{"formula": "NiPtTi2Si2", "sg": "R3m, #160", "case": "neutral titanium vacancy (10-fold site), 24-atom simulation cell", "xc": "DFT (r2SCAN)", "average outward relaxation of the first-neighbor shell around the defect [Å]": -0.135, "greatest distance moved by any host atom [Å]": 1.238}
{"formula": "SnPb4Se4Te", "sg": "Cm, #8", "case": "neutral lead vacancy (site 2 of 4), 30-atom simulation cell", "xc": "DFT (r2SCAN)", "average outward relaxation of the first-neighbor shell around the defect [Å]": 0.100, "greatest distance moved by any host atom [Å]": 0.264}
{"formula": "Fr2AsCl5", "sg": "I4mm, #107", "case": "neutral chlorine vacancy (site 1 of 2), 32-atom simulation cell", "xc": "DFT (r2SCAN)", "average outward relaxation of the first-neighbor shell around the defect [Å]": -0.019, "greatest distance moved by any host atom [Å]": 0.064}
{"formula": "Pd9PtNb2", "sg": "P4/mmm, #123", "case": "neutral platinum antisite on the niobium site, 24-atom simulation cell", "xc": "DFT (r2SCAN)", "average outward relaxation of the first-neighbor shell around the defect [Å]": 0.019, "greatest distance moved by any host atom [Å]": 0.129}
{"formula": "Ga6P4AsSb", "sg": "Pm, #6", "case": "neutral antimony antisite on the gallium site (site 1 of 6), 24-atom simulation cell", "xc": "DFT (r2SCAN)", "average outward relaxation of the first-neighbor shell around the defect [Å]": 0.197, "greatest distance moved by any host atom [Å]": 0.293}
{"formula": "Ga2In2PAs3", "sg": "C2, #5", "case": "neutral gallium vacancy, 32-atom simulation cell", "xc": "DFT (r2SCAN)", "average outward relaxation of the first-neighbor shell around the defect [Å]": -0.185, "greatest distance moved by any host atom [Å]": 0.227}
{"formula": "NbTaTi2C3", "sg": "R3m, #160", "case": "neutral titanium antisite on the tantalum site, 28-atom simulation cell", "xc": "DFT (r2SCAN)", "average outward relaxation of the first-neighbor shell around the defect [Å]": -0.014, "greatest distance moved by any host atom [Å]": 0.022}
{"formula": "In2GaP2As", "sg": "I-4m2", "case": "neutral In vacancy, 30-atom cell", "xc": "DFT (r2SCAN)", "average outward relaxation of the first-neighbor shell around the defect [Å]": -0.396, "greatest distance moved by any host atom [Å]": 0.677}